Simulation summary

1. Tm3CrO6 [R-3]: DFT-HSE06 (remark: 4f levels left out) computed electronic band gap 4.89 eV
2. Ca4ZnO5 [C2/m]: DFT-HSE06 computed electronic band gap 4.98 eV